H_O (one H on an O site) in amorphous Ga-Sn-Zn oxide with Ga:Sn:Zn = 1:2:4, Ga–H–Zn bridge in charge state -1, Ga–H 1.65 Å, H–Zn 2.23 Å, min. H···O separation 2.45 Å by r²SCAN (remark: a learned potential made the glass; this method's wavenumbers just missed their lab check) → highest harmonic wavenumber of H 1505 cm-1, Bader charge of H -0.47 e
the reaction Mo((CH3)3CN)2(N(CH3)2)2* → Mo((CH3)3CN)2(N(CH3)2)* + N(CH3)2* on Si-terminated tetragonal MoSi2(112) precovered with 4.8 H per nm², 1.65 nm² cell by rev-vdW-DF2 → Mo-N distance in the transition state (breaking bond) 3.60 Å, magnitude of the transition state's imaginary frequency (rigid slab) 76 cm-1, net Bader charge on the adsorbate in the transition state -0.90 e, zero-point correction to the forward barrier -0.04 eV